At the DFT-r2SCAN level, Na5CuO2Te [P4/mmm] (remark: doubtful: the cell may not be fully relaxed) shows a hole mass (harmonic mean over directions) of 1.238 m_e. At the DFT-r2SCAN level, Li₄Tl₂Al₂Se₃S₅ [P1, triclinic] (remark: doubtful) shows a hole mass (harmonic mean over directions) of 0.598 m_e. At the DFT-r2SCAN level, Pb₃ZnS₃Se [R3m, rhombohedral] shows a hole mass (harmonic mean over directions) of 0.204 m_e. According to MS-PBEl, ZnSnSSe [P6₃mc, hexagonal] (-1% biaxial strain in the (0001) plane) has a hole mass (harmonic mean over directions) of 0.659 m_e. At the rev-vdW-DF2 level, C₆H₁₄F₂N₂O₁₀Sn₂ [P-1, triclinic] (at 1 GPa) shows a hole mass (harmonic mean over directions) of 2.409 m_e. At the DFT (LDA) level, GeS₂ [P2₁/c, monoclinic] shows a hole mass (harmonic mean over directions) of 1.602 m_e. According to rVV10, C₃H₇NO₂Te [P2₁2₁2₁, orthorhombic] (remark: doubtful) has a hole mass (harmonic mean over directions) of 4.808 m_e. According to rVV10, C8H6N2O2S4 [P-1] has a hole mass (harmonic mean over directions) of 0.751 m_e. At the rev-vdW-DF2 level, TlH₂N [P2₁/m, monoclinic] (+1.5% biaxial strain in the (001) plane, other dimensions held) (remark: doubtful: a control may not isolate what it is meant to, or may not be quite as described) shows a hole mass (harmonic mean over directions) of 0.885 m_e, an energy relative to the unstrained cell of 0.280 meV/atom and a mean in-plane stress, positive in tension of 0.513 GPa. According to DFT-r2SCAN, scheelite-type SrWO₄ (-3% uniaxial strain along [110]) has a hole mass (harmonic mean over directions) of 2.313 m_e, an energy relative to the unstrained cell of 5.006 meV/atom and a uniaxial stress, positive in tension of -3.506 GPa. According to DFT-r2SCAN, Ba2Sr4N3H3 [C2/m] (remark: doubtful) has a hole mass (harmonic mean over directions) of 1.903 m_e. At the DFT-r2SCAN level, Li₂HgSnS₂Te₂ [C2, monoclinic] (remark: doubtful) shows a hole mass (harmonic mean over directions) of 0.378 m_e. At the MS-B86bl level, BaTa₂Se₂S₄ [Cm, monoclinic] (at 2 GPa) shows a hole mass (harmonic mean over directions) of 0.465 m_e. According to rVV10, C6H4ClN3 [P-1] (remark: doubtful) has a hole mass (harmonic mean over directions) of 4.186 m_e. At the DFT-r2SCAN level, Mg₂TlSbN₄ [Pmn2₁, orthorhombic] shows a hole mass (harmonic mean over directions) of 0.433 m_e. According to DFT-r2SCAN, MgGeP₂ [I-42d, tetragonal] (+3% biaxial strain in the (001) plane, other dimensions held) has a hole mass (harmonic mean over directions) of 0.288 m_e, a median energy of the optical transitions of 4.461 eV, an energy relative to the unstrained cell of 18.64 meV/atom and a mean in-plane stress, positive in tension of 4.347 GPa. At the r2SCAN+D3(BJ)+SOC level, C3Cl3BrN2S3 [P21/m] (remark: doubtful) shows a hole mass (harmonic mean over directions) of 3.450 m_e. According to SG4, Li₂MgSiS₂Te₂ [C2, monoclinic] has a hole mass (harmonic mean over directions) of 1.476 m_e. At the DFT-PBEsol level, CuFeBr₂I₂ [P1, triclinic] (+2% biaxial strain in the (010) plane) shows a hole mass (harmonic mean over directions) of 1.206 m_e, a largest spin moment on one atom of 3.475 μB, an energy relative to the unstrained cell of 1.510 meV/atom and a mean in-plane stress, positive in tension of 0.368 GPa. According to r2SCAN+D3(BJ), C4H20Cl6Ir2O6 [P-1] (+1.6% biaxial strain in the (001) plane) (remark: doubtful) has a hole mass (harmonic mean over directions) of 6.938 m_e. At the optB88-vdW level, Li₂CN₂ [I4/mmm, tetragonal] shows a hole mass (harmonic mean over directions) of 1.139 m_e. According to DFT-r2SCAN, MgHfO3 [P4mm] (remark: doubtful) has a hole mass (harmonic mean over directions) of 1.736 m_e. According to DFT-r2SCAN, KLaSn₂O₆ [P4/mmm, tetragonal] (remark: doubtful) has a hole mass (harmonic mean over directions) of 1.958 m_e. At the DFT-PBEsol level, Cu2HgSiS4 [I-42m] (at 4 GPa) shows a hole mass (harmonic mean over directions) of 0.393 m_e. At the DFT-r2SCAN level, Ca2CdSbBi [Cmc21] shows a hole mass (harmonic mean over directions) of 0.134 m_e. At the GLLB-SC level, half-Heusler HfPtPb [F-43m, cubic] shows a hole mass (harmonic mean over directions) of 0.237 m_e. According to MGGAC, GaAl2As3 [P3m1] (+2.4% biaxial strain in the (0001) plane) has a hole mass (harmonic mean over directions) of 0.302 m_e. According to DFT-r2SCAN, InAlWO₆ [P-31c, trigonal] (+2.4% biaxial strain in the (11-20) plane) (remark: doubtful) has a hole mass (harmonic mean over directions) of 2.024 m_e. At the r2SCAN+rVV10 level, C₅H₄N₂O₃S₂ [P-1, triclinic] (at 4 GPa) shows a hole mass (harmonic mean over directions) of 1.440 m_e. At the DFT-PBEsol level, CsRbPdGe₂ [P-6m2, hexagonal] shows a hole mass (harmonic mean over directions) of 0.565 m_e, a shear modulus (Hill average) of 7.29 GPa, a Young's modulus (Hill average) of 19.28 GPa and a Poisson's ratio (Hill average) of 0.323. According to rVV10, Zn₂Pb₄I₁₁Br [Pm, monoclinic] has a hole mass (harmonic mean over directions) of 1.404 m_e. At the DFT-r2SCAN level, Cd4Mg2SeTe5 [Cm] (on the lattice of Hg4Mg2SeTe5) shows a hole mass (harmonic mean over directions) of 0.292 m_e.